DFT results

* amorphous In-Ga-Zn oxide (In:Ga:Zn = 1:3:6), O atom (bonded to 1 Ga and 3 Zn; 3.25 Å from the defect) at interstitial H (charge -1; as H on metal; nearest metals Zn at 1.7 Å, Zn at 1.7 Å, Zn at 2.9 Å, Ga at 3.0 Å and Zn at 3.3 Å): HSE06 on r²SCAN geometries (remark: such values missed their lab check; a learned potential made the glass; usually not the lowest form at this charge; includes a lasting rearrangement of the glass; the sign means little, as η is near 1) nuclear quadrupole coupling constant C_Q of ¹⁷O -1.42 MHz
* amorphous InGaZnO4 (cooled at 270 K/ps), O atom (bonded to 1 In, 2 Ga and 1 Zn; to 2 In and 1 Ga without the defect; 2.57 Å from the defect) at an O vacancy holding one H (charge -1; as H on metal; the missing O was bonded to 2 In and 1 Ga; nearest metals Zn at 1.5 Å, In at 1.9 Å, Zn at 2.1 Å, Zn at 2.6 Å and Ga at 3.0 Å): HSE06 on r²SCAN geometries (remark: such values missed their lab check; a learned potential made the glass; metals trap two of the electrons, and in HSE06 such forms are almost never as stable as charge +1; includes a lasting rearrangement of the glass) nuclear quadrupole coupling constant C_Q of ¹⁷O -1.87 MHz
* amorphous mixed oxide of indium, gallium and zinc in the atomic proportions 1:3:2, O atom (bonded to 1 In, 1 Ga and 1 Zn; 3.26 Å from the defect) at an O vacancy (charge 0; the missing O was bonded to 1 In and 2 Ga; nearest metals Ga at 1.5 Å, Ga at 1.6 Å, In at 2.7 Å, Zn at 3.3 Å and In at 3.5 Å): HSE06 on r²SCAN geometries (remark: such values missed their lab check; a learned potential made the glass) nuclear quadrupole coupling constant C_Q of ¹⁷O 4.95 MHz
* amorphous mixed oxide of indium, gallium and zinc in the atomic proportions 3:1:2, O atom (bonded to 3 In and 1 Zn; 3.33 Å from the defect) at interstitial H (charge -1; as a hydroxyl; nearest metals In at 2.6 Å, In at 2.6 Å, Ga at 2.7 Å, Zn at 2.8 Å and In at 3.1 Å): r2SCAN meta-GGA (remark: such values missed their lab check; a learned potential made the glass; it may ionize in a larger cell; metals trap two of the electrons, and in HSE06 such forms are almost never as stable as charge +1) nuclear quadrupole coupling constant C_Q of ¹⁷O -1.51 MHz, EFG asymmetry parameter η 0.39
* am-In₂O₃, O atom (bonded to 3 In; 3.82 Å from the defect) at an O vacancy (charge 0; the missing O was bonded to 3 In; nearest metals In at 1.7 Å, In at 2.1 Å, In at 2.3 Å, In at 3.3 Å and In at 4.0 Å): HSE06 on r²SCAN geometries (remark: such values missed their lab check; a learned potential made the glass; the structure isn't a minimum in HSE06; it may ionize in a larger cell) nuclear quadrupole coupling constant C_Q of ¹⁷O 3.89 MHz
* am-Ga₂O₃, O atom (bonded to 3 Ga; 2.65 Å from the defect) at an O vacancy holding two H (charge +2; as one H on metal and a hydroxyl; the missing O was bonded to 4 Ga; nearest metals Ga at 1.8 Å, Ga at 2.1 Å, Ga at 2.2 Å, Ga at 2.4 Å and Ga at 3.3 Å): r2SCAN meta-GGA (remark: such values missed their lab check; a learned potential made the glass) nuclear quadrupole coupling constant C_Q of ¹⁷O 5.50 MHz, EFG asymmetry parameter η 0.46
* amorphous Ga-Zn oxide (Ga:Zn = 5:1), O atom (bonded to 3 Ga; to 4 Ga without the defect; 3.02 Å from the defect) at an O vacancy (charge +2; the missing O was bonded to 3 Ga; nearest metals Ga at 2.3 Å, Ga at 2.3 Å, Ga at 2.6 Å, Ga at 2.8 Å and Ga at 3.5 Å): LAK on r²SCAN geometries (remark: such values missed their lab check; a learned potential made the glass) nuclear quadrupole coupling constant C_Q of ¹⁷O 3.22 MHz
* amorphous Ga-Zn mixed oxide with a molar Ga-to-Zn ratio of 2:1, O atom (bonded to 1 Ga and 3 Zn at 1.97 to 2.26 Å), pristine, quenched model 2: LAK on r²SCAN geometries (remark: such values missed their lab check; a learned potential made the glass) nuclear quadrupole coupling constant C_Q of ¹⁷O 2.77 MHz
* amorphous mixed oxide of indium, gallium and zinc in the atomic proportions 4:1:1, O atom (bonded to 3 In; 2.81 Å from the defect) at interstitial H (charge +1; as a hydroxyl; nearest metals In at 2.6 Å, Zn at 2.6 Å, In at 2.7 Å, In at 2.8 Å and Ga at 3.2 Å): LAK on r²SCAN geometries (remark: such values missed their lab check; a learned potential made the glass) nuclear quadrupole coupling constant C_Q of ¹⁷O 5.60 MHz
* amorphous mixed oxide of indium, gallium and zinc in the atomic proportions 10:1:1, O atom (bonded to 3 In; to 4 In without the defect; 2.63 Å from the defect) at interstitial H (charge -1; as a hydroxyl; nearest metals In at 2.6 Å, Zn at 2.6 Å, In at 2.7 Å, In at 2.8 Å and Zn at 2.9 Å): LAK on r²SCAN geometries (remark: such values missed their lab check; a learned potential made the glass; it may ionize in a larger cell; metals trap two of the electrons, and in HSE06 such forms are almost never as stable as charge +1) nuclear quadrupole coupling constant C_Q of ¹⁷O 4.60 MHz
* amorphous mixed oxide of indium, gallium and zinc in the atomic proportions 2:1:1, O atom (bonded to 2 In and 1 Ga; 3.58 Å from the defect) at an O vacancy holding one H (charge +1; as H on metal; the missing O was bonded to 2 In and 1 Ga; nearest metals In at 2.1 Å, In at 2.1 Å, Ga at 2.8 Å, Zn at 3.7 Å and Ga at 3.9 Å): HSE06 on r²SCAN geometries (remark: such values missed their lab check; a learned potential made the glass; includes a lasting rearrangement of the glass) nuclear quadrupole coupling constant C_Q of ¹⁷O 5.84 MHz
* amorphous In-Ga mixed oxide with a molar In-to-Ga ratio of 1:2, O atom (bonded to 2 In and 1 Ga at 1.87 to 2.09 Å), pristine, quenched model 2: HSE06 on r²SCAN geometries (remark: such values missed their lab check; a learned potential made the glass) nuclear quadrupole coupling constant C_Q of ¹⁷O 5.45 MHz
* amorphous In-Ga-Zn oxide (In:Ga:Zn = 4:2:3), O atom (bonded to 4 In; 3.17 Å from the defect) at interstitial H (charge +1; as a hydroxyl; nearest metals In at 2.6 Å, In at 2.7 Å, Zn at 2.9 Å, In at 3.2 Å and In at 3.3 Å): LAK on r²SCAN geometries (remark: such values missed their lab check; a learned potential made the glass) nuclear quadrupole coupling constant C_Q of ¹⁷O 2.33 MHz
* amorphous In-Ga-Zn oxide (In:Ga:Zn = 5:1:6), O atom (bonded to 1 In and 3 Zn; 3.01 Å from the defect) at an O vacancy holding one H (charge -1; as H on metal; the missing O was bonded to 1 In, 1 Ga and 1 Zn; nearest metals Ga at 1.6 Å, In at 2.2 Å, Zn at 2.9 Å, In at 3.3 Å and In at 3.5 Å): r2SCAN meta-GGA (remark: such values missed their lab check; a learned potential made the glass; it may ionize in a larger cell; metals trap two of the electrons, and in HSE06 such forms are almost never as stable as charge +1) nuclear quadrupole coupling constant C_Q of ¹⁷O 1.45 MHz, EFG asymmetry parameter η 0.70
* amorphous In-Ga-Zn oxide (In:Ga:Zn = 5:1:3), O atom (bonded to 3 In and 1 Zn; 3.71 Å from the defect) at interstitial H (charge -1; as H on metal; nearest metals In at 1.8 Å, Zn at 1.9 Å, In at 2.3 Å, Ga at 2.5 Å and Zn at 3.4 Å): LAK on r²SCAN geometries (remark: such values missed their lab check; a learned potential made the glass; usually not the lowest form at this charge; the sign means little, as η is near 1) nuclear quadrupole coupling constant C_Q of ¹⁷O 1.46 MHz
* amorphous In-Ga mixed oxide with a molar In-to-Ga ratio of 1:5, O atom (bonded to 3 Ga at 1.85 to 1.98 Å) (the lower in coupling of 2 such), pristine, quenched model 1: r2SCAN meta-GGA (remark: such values missed their lab check; a learned potential made the glass) nuclear quadrupole coupling constant C_Q of ¹⁷O 4.93 MHz, EFG asymmetry parameter η 0.39